Q: What does HSE06 give for Mg10Zn2Sc [P1] (close pair) (remark: doubtful: it includes the strain energy of another functional's geometry)?
A: The pair interaction energy E_int (negative values indicate attraction) is 0.123 eV.

Task: estimate the PBEsol result for BeSe8 [P1, no. 1] (dopants on mutually distant sites) (remark: doubtful: it includes the strain energy of another functional's geometry).
Answer: pair interaction energy E_int (negative values indicate attraction) -0.625 eV

Q: What does vdW-DF2 give for Ga19Pb2N9P12 [P1, no. 1] (dopants on mutually distant sites) (remark: doubtful: it includes the strain energy of another functional's geometry)?
A: The pair interaction energy E_int (negative values indicate attraction) is -0.050 eV.

Q: What does HISS give for Ge14Sb2Se19 [R3, no. 146] (dopants on mutually distant sites) (remark: doubtful: it includes the strain energy of another functional's geometry)?
A: The pair interaction energy E_int (negative values indicate attraction) is -0.402 eV.

Q: What does TM give for Mg4B15Ge [P1, no. 1] (dopants on mutually distant sites) (remark: doubtful: it includes the strain energy of another functional's geometry)?
A: The pair interaction energy E_int (negative values indicate attraction) is -1.500 eV.

Task: estimate the HSE06 result for Li2Ni13Au5 [I-4] (far pair) (remark: doubtful: it includes the strain energy of another functional's geometry).
Answer: pair interaction energy E_int (negative values indicate attraction) 2.797 eV

Task: estimate the rev-vdW-DF2 result for Ta5CdS12 [P31m] (middle pair) (remark: doubtful: it includes the strain energy of another functional's geometry).
Answer: pair interaction energy E_int (negative values indicate attraction) -0.819 eV

Task: estimate the r²SCAN+rVV10 result for AuSi7C8 [Cm, no. 8] (dopants on mutually distant sites) (remark: doubtful: it includes the strain energy of another functional's geometry).
Answer: pair interaction energy E_int (negative values indicate attraction) -1.653 eV

Task: estimate the PBEsol result for BGe5N8 [P1] (far pair) (remark: doubtful: the reference from which the result counts may be unsound).
Answer: pair interaction energy E_int (negative values indicate attraction) -0.203 eV

Q: What does MACE-MPA-0+D3(BJ) (machine-learned potential) give for Ga14Se7Bi2Te12 [P1, no. 1] (dopants on mutually distant sites)?
A: The pair interaction energy E_int (negative values indicate attraction) is 0.058 eV.

Q: What does vdW-DF-cx give for Zr2Sc16As6P9S3 [P1, no. 1] (dopants on mutually distant sites) (remark: doubtful: it includes the strain energy of another functional's geometry)?
A: The pair interaction energy E_int (negative values indicate attraction) is -0.087 eV.

Q: What does HSE06 give for Al16P10SiAs5 [Cc] (far pair) (remark: doubtful: it includes the strain energy of another functional's geometry)?
A: The pair interaction energy E_int (negative values indicate attraction) is -0.062 eV.

Q: What does PBEsol give for Cs6Na2Pb7Sb [P1] (close pair) (remark: doubtful)?
A: The pair interaction energy E_int (negative values indicate attraction) is -0.031 eV.

Q: What does LDA give for Ti15Te10Br2 [P-1, no. 2] (dopants on mutually distant sites) (remark: doubtful: it includes the strain energy of another functional's geometry)?
A: The pair interaction energy E_int (negative values indicate attraction) is -0.039 eV.

Task: estimate the PBEsol result for CaSb7Te6 [Pm, no. 6] (short dopant–dopant distance) (remark: doubtful).
Answer: pair interaction energy E_int (negative values indicate attraction) 0.167 eV

Q: What does SevenNet-l3i5 (machine-learned potential) give for Pb6SbSnS8 [P1, no. 1] (short dopant–dopant distance)?
A: The pair interaction energy E_int (negative values indicate attraction) is 0.209 eV.

Task: estimate the SevenNet-l3i5 (machine-learned potential) result for Mg7CuPb4 [Fd-3m] (far pair).
Answer: pair interaction energy E_int (negative values indicate attraction) 0.265 eV

Task: estimate the HSE06 result for AlZn5SeTe5 [P1, no. 1] (short dopant–dopant distance) (remark: doubtful: it includes the strain energy of another functional's geometry).
Answer: pair interaction energy E_int (negative values indicate attraction) -1.352 eV

Task: estimate the AM05 result for Cd9Hg6Te2Se13 [Cm] (close pair) (remark: doubtful: it includes the strain energy of another functional's geometry).
Answer: pair interaction energy E_int (negative values indicate attraction) -0.055 eV

Q: What does HSE06 give for Ta7PbW8 [C2/m, no. 12] (short dopant–dopant distance) (remark: doubtful: it includes the strain energy of another functional's geometry)?
A: The pair interaction energy E_int (negative values indicate attraction) is -0.191 eV.

Q: What does SCAN+rVV10 give for Ta4Cr7Mo [Cmm2, no. 35] (short dopant–dopant distance) (remark: doubtful: it includes the strain energy of another functional's geometry)?
A: The pair interaction energy E_int (negative values indicate attraction) is -0.030 eV.

Q: What does PET-MAD-S 1.6 (machine-learned potential) give for La26As13Te11Br2 [P1, no. 1] (dopants on mutually distant sites)?
A: The pair interaction energy E_int (negative values indicate attraction) is 0.011 eV.

Q: What does r²SCAN+rVV10 give for Sn3Bi12S19Cl2 [Cm, no. 8] (short dopant–dopant distance) (remark: doubtful)?
A: The pair interaction energy E_int (negative values indicate attraction) is 0.157 eV.

Task: estimate the PET-MAD-S 1.6 (machine-learned potential) result for Sr6Au9Ag3Al10Cd2 [P2, no. 3] (short dopant–dopant distance).
Answer: pair interaction energy E_int (negative values indicate attraction) 0.037 eV